Calculated properties

ordered Hf₀.₂₅Zr₀.₅Ti₀.₂₅Si in Pm, under biaxial strain of +1.6% in the (100) plane / MACE-MPA-0 (machine-learned potential) / atomic volume: 17 Å³ per atom
Si₂TaGeO₈ in Pmm2 / DFT-PBEsol / heat of formation: -2.2 eV atom⁻¹
PdCoSi₄ in R3̄m, at a pressure of 10 GPa / rVV10 / atomic volume: 14 Å³ per atom
MgCdZnO₃ in P3m1, [0001] axis strained uniaxially by +4.5% / HSE06@PBE / theoretical E_gap: 1.8 eV
CsMnAlF₆ in Imma / PBE+U / magnetic moment per atom: 0.0 μ_B/atom
Cu2GaAl2 in P3m1, at 8 GPa / DFT-PBEsol / atomic volume: 14 Å³ per atom
ordered Mg₀.₂₅Zn₀.₇₅Cr₂O₄ in Cm / PBE+U / heat of formation: -2.4 eV atom⁻¹
wurtzite cadmium sulfide, +2.4% strain along the [0001] axis, no transverse cell relaxation / PET-OMAD-S (machine-learned potential) / strain energy Es: 4.172 meV per atom / uniaxial stress (tension positive): 2.216 GPa
Ba₃ZrTi₂O₉ in P4mm, under biaxial strain of -2.4% in the (001) plane / DFT-PBEsol / strain energy Es: 12.82 meV per atom / mean in-plane stress σ∥ (positive = tensile): -6.071 GPa
KTlBr₂ in P3̄m1 / PET-MAD-S 1.6 (machine-learned potential) / atomic volume: 37 Å³ per atom
HfSnS₂Se₂ in P3m1 / PBE0 / theoretical E_gap: 2.0 eV
hexagonal molybdenum phosphide, under biaxial strain of -1.6% in the (0001) plane / DFT-PBE / perpendicular strain ε⊥ along the (0001) normal: 1.006 %